Calculated properties

cubic BaWF6 (barium tungsten fluoride) [Fm-3m], +2% [001] uniaxial strain, lateral dimensions fixed by SevenNet-l3i5 (machine-learned potential) → lowest ω_opt(Γ) (< 0 if imaginary) 31.09 cm^-1
LuSbO3 [R3m] by GAM (remark: doubtful: it includes the strain energy of another functional's geometry) → formation energy -2.17 eV atom⁻¹
LaPd2GeSi [I4mm], on the lattice of LaCu2GeSi by HSE06 → lowest ω_opt(Γ) (< 0 if imaginary) 109.1 cm^-1
tetragonal intermetallic CaLu2Au3 [P4/mmm] by rSCAN → density of electronic states g(E) within roughly 0.2 eV on either side of the Fermi level 0.568 states/eV per atom